## epsilon-TaN [P-62m, #189], +1.2% [1-100]/[11-20] shear strain
DFT (r2SCAN) results
mean NN distance: 2.083 Å
minimum first-shell coordination distance d_min of N: 2.039 Å
longest N–neighbour distance in the first coordination sphere: 2.172 Å